Pt(MeCp)Me3 adsorbed on fluorinated monoclinic ZrO2(-111), with 18.0 F per nm², coverage 0.75 per nm², intact by r²SCAN+rVV10 (remark: the surface is metastable, as it has a lower form; a bond of the surface opens) → shortest H_ads–Zr_surf bond distance 2.53 Å, largest change in Pt–C bond distance upon adsorption -0.056 Å, largest change in C–H bond distance upon adsorption 0.016 Å, largest Δd(C-C) on adsorption 0.010 Å